DFT results

In₃Ga₂AlP₆ in Cm, +2% uniaxial deformation along [100]
functional: GFN1-xTB (tight binding)
strain energy per atom: 3.074 meV atom⁻¹
applied uniaxial stress (σ > 0 for tension): 2.061 GPa